{"formula": "ordered Hf0.5Zr0.5O2", "sg": "Pc", "case": "(Al(Zr) + C(O)) complex, polar orthorhombic phase, Hf and Zr in alternate (001) planes, charge 0, spin 1/2, on the O site with 1 Hf and 2 Zr at a mean 2.11 Å, about C1 symmetry, nucleus: O with 1 C at 1.48 Å, 1 Zr at 2.11 Å and 2 Hf at 2.21 to 2.84 Å, 1.48 Å from the atom with the most spin", "xc": "hybrid DFT (HSE06)", "¹⁷O A_iso [MHz]": -5.14, "electron–nuclear dipolar coupling constant T for ¹⁷O (A∥ = A_iso + 2T) [MHz]": -10.6, "nuclear quadrupole coupling constant of ¹⁷O [MHz]": -7.32, "electric field gradient asymmetry parameter": 0.60, "∫(ρ↑ − ρ↓) dV over the atom's Voronoi cell [electrons]": 0.062, "s-orbital spin population in the atom's PAW sphere [electrons]": 0.001}
{"formula": "crystalline Si(001) with a nitrided SiO2 overlayer", "case": "O atom (bonded to 1 P at 1.63 Å and 1 Si at 1.63 Å with an angle of 126°; bonded to the added P; 4.4 Å into the amorphous SiO2 from the other interface) at a Si dangling bond (backed by three O) with P in place of the Si (charge 0; 5.9 Å into the amorphous SiO2 from the interface) in a stack", "xc": "HSE06 ΔSCF", "remark": "atoms' shifts narrowly missed their lab check; one small model of the interface", "O 1s XPS peak shift toward higher binding energy from the average position inside the amorphous SiO2 before the defect is introduced [eV]": -0.30}
{"formula": "a shorted capacitor of wurtzite Al0.67Sc0.33N (0001) between Ti-ended TiN(111) electrodes", "case": "8 cation planes thick, ordered alloy with zigzag chains of the rarer cation, rock-salt TiN strained to fit the film, abrupt single-domain model, with Hf in place of all the outermost cations at its top interface, polarized toward the top interface, planes counted from the interface that the polarization points away from", "xc": "r2SCAN+rVV10", "remark": "not checked against measurements; the electrode is strained by up to 5.6%", "local density of states at the Fermi energy in cation plane 7 [per eV per cation]": 0.015, "local density of states at the Fermi energy in cation plane 8 [per eV per cation]": 0.28}
{"formula": "monoclinic gallium(III) oxide", "case": "(Ca(Ga) + Zr(Ga)) complex, charge +1, spin 1/2, on the Ga site with 6 O at a mean 2.00 Å and the Ga site with 6 O at a mean 2.00 Å, about C1 symmetry, nucleus: Ga with 6 O at 1.94 to 2.08 Å, 4.35 Å from the atom with the most spin", "xc": "PBEsol on HSE06 geometries", "⁶⁹Ga quadrupolar coupling constant C_Q [MHz]": 11.6, "∫(ρ↑ − ρ↓) dV over the atom's Voronoi cell [electrons]": 0.000}